DFT results

We ran LDA on monoclinic AsFCl2 (Cm) (remark: doubtful: it relaxed to a cell whose proportions differ from the given one's by over 8%) and found that its reciprocal of the direction-averaged inverse hole effective mass is 1.748 m_0.

When monoclinic ZrTi3O8 (Pm) (+2.4% uniaxial strain along [010], other dimensions held) is calculated with r²SCAN+rVV10, the reciprocal of the direction-averaged inverse hole effective mass is 1.513 m_0.

We ran HLE16 on monoclinic K2LiAgPbO4 (Cm) (remark: doubtful) and found that its reciprocal of the direction-averaged inverse hole effective mass is 4.832 m_0.

When tetragonal GeHf4C4Sn (I-4) is calculated with GGA-PBEsol, the reciprocal of the direction-averaged inverse hole effective mass is 1.094 m_0.

We ran PBEsol+D3(BJ) on InS (Pnnm) (+1.5% uniaxial strain along [001]) and found that its reciprocal of the direction-averaged inverse hole effective mass is 0.653 m_0.

We ran WC on CaIrO3-type magnesium metasilicate (remark: doubtful) and found that its reciprocal of the direction-averaged inverse hole effective mass is 1.232 m_0.

We ran HSE on CaAgTeF (P4/nmm) (-1% uniaxial strain along [001]) (remark: doubtful) and found that its reciprocal of the direction-averaged inverse hole effective mass is 0.581 m_0.

We ran r²SCAN on trigonal In3Y4BN8 (P3m1) and found that its reciprocal of the direction-averaged inverse hole effective mass is 4.170 m_0.

When tetragonal YScIn2N4 (I-4m2) (on the lattice of YScGa2N4) is calculated with GGA-PBEsol, the reciprocal of the direction-averaged inverse hole effective mass is 0.767 m_0 and the median energy of optical transitions is 5.619 eV.

When triclinic LiBaSbICl5 (P1) is calculated with r²SCAN (remark: doubtful), the reciprocal of the direction-averaged inverse hole effective mass is 1.696 m_0.

When tetragonal Ga2Se2Te (I41md) (-0.75% biaxial strain in the (001) plane) is calculated with r²SCAN, the reciprocal of the direction-averaged inverse hole effective mass is 0.465 m_0, the strain energy per atom is 0.818 meV/atom and the average in-plane normal stress (+ tensile, − compressive) is -0.509 GPa.

When orthorhombic C8O4Te2 (Pca21) is calculated with r²SCAN+D3(BJ), the reciprocal of the direction-averaged inverse hole effective mass is 1.878 m_0.